K2HgGeSe4 (I-42m) / r²SCAN / crystallographic density D_x 4.94 g/cc / E_compound − E_competing phases -1 meV per atom / cohesive energy 2.85 eV/atom
barium cerium manganese oxide Ba2CeMnO5 (No. 36) / r2SCAN+U / crystallographic density D_x 6.11 g/cc / E_compound − E_competing phases 60 meV per atom